* amorphous 1:1:2 indium-gallium-zinc oxide, O atom (bonded to 2 In and 2 Zn; 2.72 Å from the defect) at an O vacancy (charge 0; the missing O was bonded to 2 In and 1 Ga; nearest metals Ga at 1.5 Å, In at 1.7 Å, In at 2.2 Å, Ga at 3.3 Å and Ga at 3.5 Å): HSE06 on r2SCAN geometries (remark: such values missed their lab check; a learned potential made the glass) ¹⁷O quadrupole coupling C_Q (eQV_zz/h) -3.97 MHz
* CH2OH on Rh(211) at an initial Cp coverage of 1.7 nm⁻², supercell area of 1.78 nm²: rev-vdW-DF2 (remark: this method missed its lab check on clean surfaces; the search may have missed a lower arrangement of the layer) ΔE_form with CH4, H2O and H2 gases as the energy reference 0.66 eV
* the aqueous cleavage of the Si-O bond of SiF3-OAl(OH)3⁻ (a cluster model of a silicate of Al) by water, 3 further explicit waters, in pure water, associative path: ωB97M-V/SMD//B3LYP-D4 (remark: this method missed its lab check; the change with temperature is unreliable; the metal has fewer neighbors than in many solids, so may react far more easily than its film; the metal may hold too few waters; forms with a further bridge, which can be much lower, were left out) activation free energy at 80 °C (largest rise from the reactants or any earlier minimum) 59.7 kJ/mol, log₁₀(k_TST/s⁻¹) per bond (pure H₂O, 80 °C) 4.0, activation free energy at 160 °C (largest rise from the reactants or any earlier minimum) 76.7 kJ/mol, log₁₀(k_TST/s⁻¹) per bond (pure H₂O, 160 °C) 3.7
* amorphous In-Zn oxide (In:Zn = 1:1), Zn atom (bonded to 4 O at 1.90 to 2.06 Å) (the 2nd highest in coupling of 3 such), defect-free, quenched sample 6: HSE06 on r2SCAN geometries (remark: such values missed their lab check; a learned potential made the glass) ⁶⁷Zn NQCC (C_Q) 26.6 MHz
* α-Al2O3 (R-3c), N on O's site next to Si on Al's site, charge -1, spin 1/2, about C1 symmetry, nucleus: O with 3 Al at 1.78 to 1.90 Å, 2.36 Å from the atom with the most spin: DD-PBE0 on HSE06 geometries (remark: this charge is never the stable one) Fermi contact hyperfine coupling a_iso of ¹⁷O -73.3 MHz, ¹⁷O anisotropic HFCC A_aniso (A∥ = A_iso + 2A_aniso) -9.70 MHz, ¹⁷O quadrupole coupling constant 2.49 MHz, integrated spin magnetization in the atom's Voronoi volume 0.071 electrons
* interstitial hydrogen near the interface between amorphous SiO2 and monolayer MoS2, 0.4 Å into monolayer MoS2 from interface 2, bonded to 1 O in charge state +1 and to 1 S in charge state -1: HISS (remark: one site in one model; includes a wider rearrangement of the stack; the same calculation in HSE06 missed its lab check) Fermi level at the +1/-1 charge-state crossover, relative to the monolayer MoS2 VBM 1.98 eV
* rhombohedral lanthanum aluminate (R-3c, no. 167), Sc_Al, N↑ − N↓ equivalent to 1 μB at q = +1 and 0 μB at q = 0: hybrid DFT (HSE06) (remark: such barriers missed their lab check, and real ones can be far lower) electron capture barrier Eb (classical, CCD, initial charge state q = +1) 2.41 eV
* gaseous B(OEt)2, name: diethoxoboron: binary-encounter-Bethe (BEB) theory on G0W0 levels//ωB97X-D3(BJ) (remark: not checked against measurements) E(σ_max) for electron-impact ionization 79 eV
* amorphous In-Ga-Zn oxide (In:Ga:Zn = 1:2:1), O atom (of those within 4 Å) whose 1s level changes most at an O vacancy holding one H (charge +1): LAK on r2SCAN geometries (remark: such values missed their lab check; a learned potential made the glass; some sites include a lasting rearrangement of the glass) site-averaged magnitude of C_Q for ¹⁷O (24 sites) 4.30 MHz, minimum magnitude of the ¹⁷O quadrupolar coupling constant C_Q over 24 sites 1.69 MHz, unsigned ¹⁷O QCC (C_Q), max. over 24 sites 6.35 MHz, 1σ scatter of absolute ¹⁷O C_Q values over 24 sites 1.50 MHz, mean magnitude of the ¹⁷O quadrupolar coupling constant C_Q over the 5 sites coordinated by 2 Ga and 1 Zn 5.11 MHz, mean magnitude of the ¹⁷O quadrupolar coupling constant C_Q over the 3 sites coordinated by 2 In and 1 Ga 5.31 MHz
* aqueous [Pt(C3H4N2)2(H2O)2]²⁺ ion, square planar, singlet, ligand bound by 2 ring N, protonated at ring N ×2; ligand, in any protonation state: imidazole: ωB97M-V/SMD//B3LYP-D4 with no outer waters Pt–N(ring) Wiberg bond index 0.52, WBI(Pt–OH₂) 0.29
* transition state of the gas-phase ligand exchange Rh(MeCp)(chd) + Al(CH3)3 → Rh(CH3)(chd) + Al(MeCp)(CH3)2, singlet path, step 1 of 2; chd: 1,3-cyclohexadiene: ωB97X-D3(BJ) Rh-C internuclear distance for the bond broken in going from reactants to products 2.20 Å, Rh–C Mayer BO (bond cleaved in the reaction) 1.19, Al-C internuclear distance for the bond broken in going from reactants to products 2.01 Å, Al–C Mayer BO (bond cleaved in the reaction) 0.92, Rh–C separation for the bond created by the reaction 2.72 Å, Mayer bond order (MBO) of the Rh–C bond created during the reaction 0.17
* polar orthorhombic Pca2₁ HfO2 with an O vacancy at the 180° domain wall on (010), with the tetragonal pattern kept and the polar layers in register, at -2% biaxial strain across the polar axis, charge +2, defect at (0.25, 0.75, 0.25) of the non-polar parent's cell, 3-fold O site, one defect per 52 Å² of wall: r2SCAN on r2SCAN+rVV10 geometries (remark: not checked against measurements; the two domains differ here, though by symmetry they shouldn't; the periodic cell distorts the wall's potential step; uncorrected for its images' field, which can attract the wall) absolute difference in defect energy between the two domains 0.024 eV
* Al2O3 film on the As-terminated GaAs(001) substrate, Al atom (bonded to 4 O at 1.79 to 1.91 Å and 1 Cl at 2.32 Å; bonded to the added Cl; 2.1 Å into the amorphous Al2O3 from the interface) at an As dangling bond (backed by two Ga) with added Cl (charge 0; 0.5 Å into the GaAs from the interface) in a stack: HSE06 ΔSCF (remark: atoms' shifts narrowly missed their lab check; one small model of the interface; the passivant doesn't stay bonded at the defect; the defect has rebonded away from its first site; the frozen core made Al's shifts 12% off in test molecules) Al 2p chemical shift from the average binding energy in the bulk-like region of the amorphous Al2O3 in the absence of the defect -0.15 eV
* pristine (001) facet of C54-type TiSi2, surface Ti atom (bonded to 8 Si, and to S of the adsorbate; level with the adsorbate-free surface's top heavy atom) beside reacted SO2 (split into 2 × O (on Si and Ti) and S (on Si and Ti)), areal coverage of 0.64 per square nanometer: r2SCAN on r2SCAN+rVV10 geometries (remark: the thin slab distorts; the surface is metastable, as it has a lower form; other products may be lower) net Bader charge of the titanium atom in the ground state 1.31 e, QTAIM charge of Ti in the presence of the core hole, including the hole's charge 0.90 e
* copper (Fm-3m, no. 225), adsorbed atomic B on the (100) surface, unreconstructed (9 -1 1), [011]-oriented steps, w = 11.4 Å, step-site B at 1 per 7.6 Å of step, coordination 2 Cu(edge) + 2 Cu(terrace) + 1 Cu(subsurface): DFT-PBEsol vertical position with respect to the bulk-terminated step edge (positive upward) 0.48 Å, lateral offset from the unrelaxed step edge toward the lower terrace -1.28 Å, d_min(B-Cu) 1.94 Å
* diamond (carbon), Be_C-Be_C associate, charge 0, spin 1, about C3v symmetry, nucleus: Be with 6 C at 1.60 to 2.04 Å and 1 Be at 1.86 Å, part of the defect, 3.12 Å from the atom with the most spin: hybrid DFT (HSE06) isotropic hyperfine coupling constant for ⁹Be 0.35 MHz, dipolar hyperfine coupling constant T of ⁹Be (A∥ = a_iso + 2T) 0.50 MHz, ⁹Be quadrupole coupling constant 2.36 MHz, asymmetry parameter of the electric-field-gradient (EFG) tensor 0.00, integrated spin magnetization in the atom's Voronoi volume 0.043 electrons, Ns↑ − Ns↓ in the atom's PAW sphere 0.001 electrons
* Al3N4Y (Cm, no. 8), Li_i, ordered alloy: DD-RSH-CAM distance between Li and its nearest neighbor N in the +1 charge state 2.07 Å
* pseudomorphic Al0.25Ga0.75As on GaAs(001), Ga atom (bonded to 1 Ga at 2.37 Å and 3 As at 2.48 to 2.50 Å; bonded to the added Ga; 6.3 Å into the Al0.25Ga0.75As from the interface) at Ga on As's site (charge -2; 5.0 Å into the Al0.25Ga0.75As from the interface) in a stack: hybrid DFT (HSE06) (remark: one small model of the interface; the alloy is an ordered stand-in) IAO-derived net atomic charge q(Ga) in the ground state 0.02 e
* amorphous 2:3:1 indium-gallium-zinc oxide, O atom (bonded to 2 Ga and 1 Zn at 1.80 to 2.14 Å), quenched, defect-free, sample ID 7: DFT (r2SCAN) (remark: such values missed their lab check; a learned potential made the glass) ¹⁷O quadrupole coupling C_Q (eQV_zz/h) -3.64 MHz, EFG tensor asymmetry 0.75
* cation-codoped polar orthorhombic ZrO2 containing Y (6.25% of cation sites) and W (3.12% of cation sites), at zero stress, one Zr29Y2WO64 SQS realization, spatially uniform switching, roles of polar and spacer layers exchanged: DFT (LDA) (remark: the same calculation in r2SCAN+rVV10 missed its lab check; real films switch at far lower fields) intrinsic Ec from the steepest slope of the path (forward) 9.3 MV/cm, backward intrinsic coercive field (maximum-slope estimate from the switching path) 8.9 MV/cm
* amorphous 2:1:3 indium-gallium-zinc oxide, O atom (bonded to 1 In and 3 Zn; to 2 In and 2 Zn without the defect; 3.72 Å from the defect) at an O vacancy (charge 0; the missing O was bonded to 3 In and 1 Zn; nearest metals In at 2.2 Å, In at 2.3 Å, Zn at 2.4 Å, Zn at 3.2 Å and Zn at 3.2 Å): DFT (r2SCAN) (remark: such values missed their lab check; a learned potential made the glass; it may ionize in a larger cell; includes a lasting rearrangement of the glass) ¹⁷O quadrupole coupling C_Q (eQV_zz/h) -2.00 MHz, EFG tensor asymmetry 0.49
* protolytic elimination of HCl from SiH2Cl2 + CH3C(O)OH to form SiH2ClOC(CH3)(O) in the gas phase: transition-state theory with Eckart tunneling on CCSD(T)//ωB97X-D3(BJ) (remark: the same calculation in ωB97M-V missed its lab check on rates) log10 of the bimolecular rate constant in cm³/(molecule·s) at 100 °C (high-pressure limit) -23.3, log10 of the bimolecular rate constant in cm³/(molecule·s) at 200 °C (high-pressure limit) -21.6, log10 of the bimolecular rate constant in cm³/(molecule·s) at 300 °C (high-pressure limit) -20.4, log10 of the bimolecular rate constant in cm³/(molecule·s) at 400 °C (high-pressure limit) -19.6
* F-covered AlN(0001), θ = 0.75 per top Al atom, recoil ejection of AlF from the surface, 13.59 eV of recoil energy imparted along the outward normal to the entire AlF moiety, attached via 3 Al–N bonds with its Al lying 1.67 Å beneath the topmost atom, 1.00 nm² simulation cell, 0 K, single run: r2SCAN molecular dynamics backward pull on the AlF unit 99.92 fs into the trajectory 0.11 eV/Å, backward pull on the AlF unit 122.37 fs into the trajectory 0.12 eV/Å
* InAlP2 (P-4m2), Ca on In's site: r2SCAN with HSE06 band edges (remark: a further charge may be stable; this method missed its lab check) highest stable charge state 0.00 e, lowest thermodynamically stable charge state -1 e